Within r2SCAN+rVV10, Mg₂In₂S₅ (P3̄m1, no. 164) is found to have a first-order pressure coefficient of the electronic gap of 55.6 meV/GPa, a calculated slope of Eg versus the natural logarithm of volume of -2.30 eV, a calculated volume deformation potential of the minimum direct band gap of -2.30 eV and an inverse volume compressibility of 41.3 GPa.
Within r2SCAN+rVV10, C₁₁H₉ClCuN₉ (P2₁/m, no. 11) is found to have a first-order pressure coefficient of the electronic gap of -61.2 meV/GPa, a calculated slope of Eg versus the natural logarithm of volume of 1.02 eV, a calculated volume deformation potential of the minimum direct band gap of 0.80 eV and an inverse volume compressibility of 16.7 GPa.
Within r2SCAN, K₃Ir(CN)₆ (Pbcn, no. 60) is found to have a first-order pressure coefficient of the electronic gap of -22.7 meV/GPa, a calculated slope of Eg versus the natural logarithm of volume of 0.41 eV, a calculated volume deformation potential of the minimum direct band gap of 0.59 eV and an inverse volume compressibility of 17.9 GPa.
CuHg₂BS₄ (I4̄, no. 82) was studied in r2SCAN, where its first-order pressure coefficient of the electronic gap equals 40.1 meV/GPa, its calculated slope of Eg versus the natural logarithm of volume equals -3.23 eV, its calculated volume deformation potential of the minimum direct band gap equals -3.23 eV and its inverse volume compressibility equals 80.6 GPa.
Sr₃Te₂S (P3̄m1, no. 164) was studied in r2SCAN+rVV10, where its first-order pressure coefficient of the electronic gap equals -66.4 meV/GPa, its calculated slope of Eg versus the natural logarithm of volume equals 2.74 eV, its calculated volume deformation potential of the minimum direct band gap equals 2.04 eV and its inverse volume compressibility equals 41.2 GPa.
Sr2CrZrO6 (I4/m) was studied in r2SCAN+U, where its first-order pressure coefficient of the electronic gap equals 2.5 meV/GPa, its calculated slope of Eg versus the natural logarithm of volume equals -0.44 eV, its calculated volume deformation potential of the minimum direct band gap equals -0.44 eV, its d(log moment)/d(log volume) equals 0.44 and its inverse volume compressibility equals 173 GPa.
Li₄Al₃Ge₃O₁₂Cl (P4̄3n, no. 218) was studied in r2SCAN, where its first-order pressure coefficient of the electronic gap equals 99.6 meV/GPa, its calculated slope of Eg versus the natural logarithm of volume equals -5.49 eV, its calculated volume deformation potential of the minimum direct band gap equals -5.50 eV and its inverse volume compressibility equals 55.1 GPa.
Within r2SCAN+U, SrFeAlO4 (I-4) is found to have a first-order pressure coefficient of the electronic gap of -139 meV/GPa, a calculated slope of Eg versus the natural logarithm of volume of 6.14 eV, a calculated volume deformation potential of the minimum direct band gap of 6.35 eV, a d(log moment)/d(log volume) of 0.04 and an inverse volume compressibility of 44.1 GPa.
Pb₃Ga₃Ge₂SbO₁₄ (P321, no. 150) was studied in r2SCAN, where its first-order pressure coefficient of the electronic gap equals -1.8 meV/GPa, its calculated slope of Eg versus the natural logarithm of volume equals 0.19 eV and its inverse volume compressibility equals 107 GPa.
Within r2SCAN+U, CoCr₂GeO₆ (R3, no. 146) is found to have a first-order pressure coefficient of the electronic gap of 11.8 meV/GPa, a calculated slope of Eg versus the natural logarithm of volume of -2.60 eV, a calculated volume deformation potential of the minimum direct band gap of -2.88 eV, a d(log moment)/d(log volume) of 0.22 and an inverse volume compressibility of 221 GPa.
irarsite (IrAsS) (P2₁3, no. 198) was studied in r2SCAN, where its first-order pressure coefficient of the electronic gap equals -12.9 meV/GPa, its calculated slope of Eg versus the natural logarithm of volume equals 2.35 eV, its calculated volume deformation potential of the minimum direct band gap equals -2.02 eV and its inverse volume compressibility equals 182 GPa.
titanic chloride (TiCl₄) (P2₁/c, no. 14) was studied in r2SCAN+rVV10, where its first-order pressure coefficient of the electronic gap equals -126 meV/GPa, its calculated slope of Eg versus the natural logarithm of volume equals 1.03 eV, its calculated volume deformation potential of the minimum direct band gap equals 0.86 eV and its inverse volume compressibility equals 8.2 GPa.